| Compound | Symmetry | Case | Functional | Remark | Result |
|---|---|---|---|---|---|
| TaSnSe4 | P-3m1 | point defect As_Se (next to 3 Sn), 1/16 substitution | optB88-vdW | - | density of states within about 0.4 eV of the Fermi level 0.400 states/eV per atom |
| TiW3Al2C2 | P-3m1 | point defect O_C (site 1 of 3), O doping level: 25% | revTPSS | - | density of states within about 0.4 eV of the Fermi level 0.495 states/eV per atom |
| rutile IrO2 | - | point defect F_O, 1/16 substitution | PBE | - | density of states within about 0.4 eV of the Fermi level 0.488 states/eV per atom |
| MnTe (11-20) surface | P63/mmc | 8.4 Å thick layer | PBE | not the ground state | density of states within about 0.4 eV of the Fermi level 0.773 states/eV per atom; spin polarisation near the Fermi level 5.04 %; largest spin moment on one atom 3.788 μB |
| WVS3Se | P3m1 | neutral V vacancy, 24-atom cell | PBE+D3(BJ) | - | density of states within about 0.4 eV of the Fermi level 0.365 states/eV per atom |
| TiCoGe | P31m | - | LDA | - | density of states within about 0.4 eV of the Fermi level 0.792 states/eV per atom; largest spin moment on one atom 0.001 μB |
| NaLiAu2Ge2 | Imm2 | - | PBE | - | density of states within about 0.4 eV of the Fermi level 0.265 states/eV per atom |
| HfTi5N6 | P2/m | - | LDA | - | density of states within about 0.4 eV of the Fermi level 0.379 states/eV per atom |
| HfWN2 | P-6m2 | - | rev-vdW-DF2 | - | density of states within about 0.4 eV of the Fermi level 0.192 states/eV per atom |
| ordered NbS1.5Se0.5 | P3m1 | - | optB88-vdW | doubtful | density of states within about 0.4 eV of the Fermi level 0.688 states/eV per atom |
| NbGe2 | P3212 | - | WC | - | density of states within about 0.4 eV of the Fermi level 0.351 states/eV per atom |
| delta-MoN | P63mc | point defect S_N (site 2 of 2), 1/16 substitution | PBEsol | - | density of states within about 0.4 eV of the Fermi level 0.428 states/eV per atom |